Simulation summary

Compound; Symmetry; System; Theory; Remark; Result; experiment
MgAu5; P-62m, No. 189; -; DFT-r2SCAN; -; "theoretical density 16.02 g/cm³; mean distance to the closest neighbouring atom 2.888 Å; unit-cell edge length a 5.044 Å; c lattice constant 4.747 Å; mean distance d_avg of the 12 nearest atoms from the Au site 2.912 Å"; -
FeMn3Pd3; Cm, No. 8; -; DFT-PBEsol; not the ground state; "theoretical density 9.166 g/cm³; mean distance to the closest neighbouring atom 2.600 Å; unit-cell edge length a 8.998 Å; b-axis lattice constant 2.791 Å; c lattice constant 7.800 Å; β (conventional cell) 93.07 °"; -
BaPb5ZrO8; Immm; -; DFT-HSE06; -; "theoretical density 8.349 g/cm³; mean distance to the closest neighbouring atom 2.374 Å; unit-cell edge length a 7.228 Å; b-axis lattice constant 7.392 Å; c lattice constant 10.37 Å; mean distance d_avg of the 6 nearest atoms from the Pb site 2.608 Å"; -
bcc Fe; Im-3m; +2% biaxial strain in the (110) plane; DFT-PBEsol; -; "theoretical density 8.383 g/cm³; mean distance to the closest neighbouring atom 2.404 Å; shortest Fe nearest-neighbour distance 2.404 Å; maximum first-shell bond length around iron 2.460 Å; out-of-plane strain ε_⊥ for the (110) orientation -1.510 %"; unstrained Fe (α (bcc), Im-3m): density = 7.86 g/cm³
PrAg7O12; Im-3, No. 204; uniaxially strained by +1.5% along [110]; DFT-r2SCAN; -; "theoretical density 7.435 g/cm³; mean distance to the closest neighbouring atom 2.084 Å; shortest Pr nearest-neighbour distance 2.693 Å; maximum first-shell bond length around praseodymium 2.729 Å; avg. transverse strain ε_T -0.543 %"; -
ZrNb3C2P2; P3m1, No. 156; -; DFT-r2SCAN; -; "theoretical density 6.703 g/cm³; mean distance to the closest neighbouring atom 2.333 Å; unit-cell edge length a 3.335 Å; c lattice constant 11.72 Å; mean distance d_avg of the 3 nearest atoms from the Zr site 2.304 Å"; -
CrFe2Te4; C2/m, No. 12; -; DFT-PBEsol; -; "theoretical density 8.169 g/cm³; mean distance to the closest neighbouring atom 2.557 Å; unit-cell edge length a 12.46 Å; b-axis lattice constant 3.876 Å; c lattice constant 6.690 Å; β (conventional cell) 122.0 °"; -
CdB2Te4; I422; -; DFT-PBEsol; -; "theoretical density 6.240 g/cm³; mean distance to the closest neighbouring atom 2.411 Å; unit-cell edge length a 7.613 Å; c lattice constant 5.918 Å; mean distance d_avg of the 8 nearest atoms from the Cd site 3.218 Å"; -
Nb6MoMn; Pmmm, No. 47; -; DFT-r2SCAN; -; "theoretical density 8.794 g/cm³; mean distance to the closest neighbouring atom 2.757 Å"; -
V3Nb; Cmcm; -; DFT-r2SCAN; -; "theoretical density 7.023 g/cm³; mean distance to the closest neighbouring atom 2.587 Å; unit-cell edge length a 6.159 Å; b-axis lattice constant 8.695 Å; c lattice constant 4.340 Å; mean distance d_avg of the 8 nearest atoms from the V site 2.658 Å"; -
PbHg2S3; Cc, No. 9; -; DFT-r2SCAN; -; "theoretical density 7.062 g/cm³; mean distance to the closest neighbouring atom 2.597 Å; unit-cell edge length a 6.890 Å; b-axis lattice constant 14.56 Å; c lattice constant 6.868 Å; β (conventional cell) 105.9 °"; -
Gd6TaO12; R-3, No. 148; -; DFT-PBEsol; -; "theoretical density 8.349 g/cm³; mean distance to the closest neighbouring atom 2.140 Å; unit-cell edge length a 9.833 Å; c lattice constant 9.380 Å; mean distance d_avg of the 6 nearest atoms from the Gd site 2.310 Å"; -
ScNbO4; I41/amd, No. 141; -; DFT-r2SCAN; -; "theoretical density 4.280 g/cm³; mean distance to the closest neighbouring atom 1.882 Å; unit-cell edge length a 6.895 Å; c lattice constant 6.589 Å; mean distance d_avg of the 8 nearest atoms from the Sc site 2.312 Å"; -
Ag2AsPO6; C2/m, No. 12; -; DFT-HSE06; -; "theoretical density 5.660 g/cm³; mean distance to the closest neighbouring atom 1.733 Å; unit-cell edge length a 12.32 Å; b-axis lattice constant 6.240 Å; c lattice constant 6.374 Å; β (conventional cell) 90.55 °"; -
MoPt2S4Te2; C2/m, No. 12; -; DFT-r2SCAN; -; "theoretical density 6.845 g/cm³; mean distance to the closest neighbouring atom 2.469 Å; unit-cell edge length a 19.24 Å; b-axis lattice constant 3.522 Å; c lattice constant 6.262 Å; β (conventional cell) 96.11 °"; -
Y3Au; Cmcm, No. 63; -; DFT-r2SCAN; -; "theoretical density 6.698 g/cm³; mean distance to the closest neighbouring atom 2.986 Å; unit-cell edge length a 3.733 Å; b-axis lattice constant 12.65 Å; c lattice constant 9.738 Å; mean distance d_avg of the 6 nearest atoms from the Au site 2.990 Å"; -